Calculated properties

Task: estimate the r2SCAN+rVV10 result for Lu(OH)2Cl in P21/m, No. 11.
Answer: formation enthalpy -2.32 eV/atom

Q: What does r2SCAN+U give for Cr4B6O15 in R3, No. 146?
A: The calculated direct gap Eg^dir is 3.81 eV.

Task: estimate the r2SCAN+U result for RbAcV2O6 in P4/mmm.
Answer: mass density 5.38 g/cc

Task: estimate the HSE06 hybrid DFT result for Ca2FeTaO6 in R3.
Answer: Heyd–Scuseria–Ernzerhof (HSE06) energy gap Eg 3.92 eV

Q: What does GGA-PBE give for Li3Ge in P63/mmc, No. 194?
A: The total magnetic moment per atom is 0.00 Bohr magnetons per atom.

Q: What does r2SCAN+U give for NiVO(PO4) in C2/m, No. 12?
A: The total magnetic moment per atom is 0.25 Bohr magnetons per atom.

Task: estimate the r2SCAN meta-GGA result for NiOsSb4 in P2/m (remark: the magnetic order is undecided).
Answer: maximum local moment m_max 0.38 μ_B, Js 0.00 T, absolute DOS spin polarization at EF 0.0 % and min(E_non-FM) − EFM -1 meV per magnetic atom

Task: estimate the r2SCAN+U result for Sr2Co2O5 in I-42m, No. 121.
Answer: mass density 5.07 g/cc